First-principles data

HSE run on lead cadmium telluride (Pb6CdTe7) (I4/mmm, tetragonal) finished: unit-cell parameter a = 4.583 Å, unit-cell edge length c = 44.99 Å, ρ_calc = 7.903 g/cm^3, average nearest-neighbor distance ⟨dNN⟩ = 3.147 Å
GGA-PBEsol run on scandium indium aluminum nitride (Sc3In3AlN7) (R3m, rhombohedral) finished: Debye temperature from elastic constants = 640.5 K
GGA-PBEsol run on MoPt2 intermetallic (Immm, orthorhombic), +0.8% (100) biaxial strain finished: frequency of the lowest Γ-point optical mode (negative values denote imaginary frequencies) = 107.6 cm-1
HSE run on Be2Si2P3Sb (C2, monoclinic) finished: theoretical direct band gap = 1.454 eV, reciprocal of the direction-averaged inverse hole effective mass = 0.302 m0
SevenNet-0 (machine-learned potential) run on NbRe4 (I4/mmm) finished: single-crystal elastic constant C11 = 296.8 GPa, single-crystal elastic constant C12 = 300.8 GPa, single-crystal elastic constant C13 = 297.5 GPa, single-crystal elastic constant C33 = 311.0 GPa, single-crystal elastic constant C44 = 32.55 GPa
r²SCAN run on Cu3Ni3Sn2 intermetallic (Fmmm, orthorhombic), +1.5% (100) biaxial strain finished: frequency of the lowest Γ-point optical mode (negative values denote imaginary frequencies) = 46.02 cm-1
GGA-PBEsol run on LuCuSi (P63mc) finished: bulk modulus B = 111 GPa
HSE06+D3 run on H3SI (R3m, rhombohedral) finished: ω_max(Γ) of the simulation cell = 2307 cm-1